{"compound": "hydroxylated (0001) surface of wurtzite ZnO with 5.6 bridging OH groups per nm²", "system": "surface Zn atom (bonded to 4 O; 1.2 Å below the adsorbate-free surface's top heavy atom; one of 2 alike) beside the adsorbed product of the step O-H* + ZnEt2 → O-ZnEt* + C2H6, coverage 0.92 per nm²", "method": "HSE06 ΔSCF on r2SCAN+rVV10 geometries", "remark": "its lab check passed, but had no case like this; the slab has an unscreened polarization field; the slab's own field lowers the top's lines by roughly 0.2 eV against the substrate's; its calibration, in a metal, may not carry over; the product may have lower forms", "Zn 2p3/2 core-electron binding energy (CEBE) from the adsorbate-free substrate's vacuum level on a scale anchored to one measured line [eV]": 1024.46}
{"compound": "clean amorphous InGaZnO4", "system": "surface Zn atom (bonded to 3 O, and to O of the adsorbate; 1.6 Å below the adsorbate-free surface's top heavy atom) beside intact adsorbed MeOH, coverage 0.86 per nm²", "method": "r2SCAN ΔSCF on r2SCAN+rVV10 geometries", "remark": "its lab check passed, but had no case like this; one small patch, and a learned potential made the glass; its calibration, in a metal, may not carry over", "Zn 2p3/2 core-electron binding energy (CEBE) from the adsorbate-free substrate's vacuum level on a scale anchored to one measured line [eV]": 1027.49}
{"compound": "gaseous zinc dichloride (ZnCl2)", "system": "Zn atom (bonded to 2 Cl), isolated molecule", "method": "PBEsol ΔSCF on r2SCAN+rVV10 geometries", "remark": "its lab check passed, but lacked some of these elements; its calibration, in a metal, may not carry over", "binding energy E_b of the zinc 2p3/2 level with respect to the vacuum level on a scale anchored to one measured peak [eV]": 1030.64}